With r2SCAN, we obtain for orthorhombic MgAg (space group Pnma, orthorhombic) a reflectance (450 nm) of 72 %, a reflectance (550 nm) of 67 %, a reflectance (633 nm) of 80 % and a reflectance (650 nm) of 82 %.

Calculations on IrPtAl2 (space group P4/mmm) with r2SCAN yield a reflectance (450 nm) of 42 %, a reflectance (550 nm) of 48 %, a reflectance (633 nm) of 52 % and a reflectance (650 nm) of 54 %.

Calculations on cubic LiIrAl2 (space group Fm-3m, cubic) with r2SCAN yield a reflectance (450 nm) of 40 %, a reflectance (550 nm) of 40 %, a reflectance (633 nm) of 74 % and a reflectance (650 nm) of 78 %.

Calculations on tetragonal La2MgCu4Ga3 (space group P-4m2, tetragonal) with r2SCAN yield a reflectance (450 nm) of 51 %, a reflectance (550 nm) of 50 %, a reflectance (633 nm) of 58 % and a reflectance (650 nm) of 60 %.

With r²SCAN+rVV10, we obtain for UAsTe (space group P4/nmm) a reflectance (450 nm) of 36 %, a reflectance (550 nm) of 34 %, a reflectance (633 nm) of 35 % and a reflectance (650 nm) of 36 %.

With r2SCAN, we obtain for orthorhombic Y3Ru3Al (space group Cmcm, orthorhombic) a reflectance (450 nm) of 54 %, a reflectance (550 nm) of 55 %, a reflectance (633 nm) of 58 % and a reflectance (650 nm) of 58 %.

Calculations on Sc3Pt2Au3 (space group P-62m) with r2SCAN yield a reflectance (450 nm) of 46 %, a reflectance (550 nm) of 52 %, a reflectance (633 nm) of 54 % and a reflectance (650 nm) of 54 %.

With r²SCAN+rVV10, we obtain for monoclinic TaNi2TeSe2 (space group P2_1/m, monoclinic) a reflectance (450 nm) of 40 %, a reflectance (550 nm) of 38 %, a reflectance (633 nm) of 38 % and a reflectance (650 nm) of 38 %.

Calculations on tetragonal LaMg9Rh2 (space group I4_1/amd, tetragonal) with r2SCAN yield a reflectance (450 nm) of 61 %, a reflectance (550 nm) of 63 %, a reflectance (633 nm) of 64 % and a reflectance (650 nm) of 64 %.

With r2SCAN, we obtain for cubic CaLaIrPd (space group F-43m, cubic) a reflectance (450 nm) of 49 %, a reflectance (550 nm) of 53 %, a reflectance (633 nm) of 57 % and a reflectance (650 nm) of 57 %.

Calculations on orthorhombic CuInZrTe2Se (space group Cmcm, orthorhombic) with r²SCAN+rVV10 yield a reflectance (450 nm) of 45 %, a reflectance (550 nm) of 45 %, a reflectance (633 nm) of 48 % and a reflectance (650 nm) of 48 %.

Calculations on cubic Ba2AgTeO6 (space group Fm-3m, cubic) with r2SCAN yield a reflectance (450 nm) of 7 %, a reflectance (550 nm) of 1 %, a reflectance (633 nm) of 30 % and a reflectance (650 nm) of 30 %.

With r2SCAN, we obtain for orthorhombic MgPd4P2 (space group Cmmm, orthorhombic) a reflectance (450 nm) of 49 %, a reflectance (550 nm) of 48 %, a reflectance (633 nm) of 57 % and a reflectance (650 nm) of 58 %.

Calculations on tetragonal Sm2NiGa9Ge2 (space group P4/nmm, tetragonal) with r2SCAN yield a reflectance (450 nm) of 61 %, a reflectance (550 nm) of 62 %, a reflectance (633 nm) of 64 % and a reflectance (650 nm) of 64 %.

With r2SCAN, we obtain for monoclinic Ti3ZnC (space group C2/m, monoclinic) a reflectance (450 nm) of 45 %, a reflectance (550 nm) of 49 %, a reflectance (633 nm) of 51 % and a reflectance (650 nm) of 51 %.

With r2SCAN, we obtain for cubic Ba4CaSn3O12 (space group Im-3m, cubic) a reflectance (450 nm) of 8 %, a reflectance (550 nm) of 6 %, a reflectance (633 nm) of 5 % and a reflectance (650 nm) of 4 %.

With r2SCAN, we obtain for tetragonal Pd3Ag (space group I4/mmm, tetragonal) a reflectance (450 nm) of 59 %, a reflectance (550 nm) of 65 %, a reflectance (633 nm) of 67 % and a reflectance (650 nm) of 67 %.

Calculations on tetragonal MnPt6Ga (space group P4/mmm, tetragonal) with r2SCAN yield a reflectance (450 nm) of 62 %, a reflectance (550 nm) of 58 %, a reflectance (633 nm) of 58 % and a reflectance (650 nm) of 58 %.

Calculations on hexagonal Na2AuSn3 (space group P6_3/mmc, hexagonal) with r2SCAN yield a reflectance (450 nm) of 60 %, a reflectance (550 nm) of 60 %, a reflectance (633 nm) of 55 % and a reflectance (650 nm) of 54 %.

With r2SCAN, we obtain for monoclinic La2Mg2Ru (space group C2/c, monoclinic) a reflectance (450 nm) of 55 %, a reflectance (550 nm) of 53 %, a reflectance (633 nm) of 53 % and a reflectance (650 nm) of 53 %.

With r2SCAN, we obtain for SrAgZn2 (space group Pmn21) a reflectance (450 nm) of 64 %, a reflectance (550 nm) of 72 %, a reflectance (633 nm) of 74 % and a reflectance (650 nm) of 74 %.

With r2SCAN, we obtain for orthorhombic LaRh2Bi3 (space group Pmc2_1, orthorhombic) a reflectance (450 nm) of 48 %, a reflectance (550 nm) of 52 %, a reflectance (633 nm) of 51 % and a reflectance (650 nm) of 52 %.

With r2SCAN, we obtain for Ba2CuGa3Al4 (space group P-4m2) a reflectance (450 nm) of 58 %, a reflectance (550 nm) of 56 %, a reflectance (633 nm) of 56 % and a reflectance (650 nm) of 56 %.

With r²SCAN+rVV10, we obtain for rhombohedral W3Te4 (space group R-3, rhombohedral) a reflectance (450 nm) of 35 %, a reflectance (550 nm) of 39 %, a reflectance (633 nm) of 39 % and a reflectance (650 nm) of 38 %.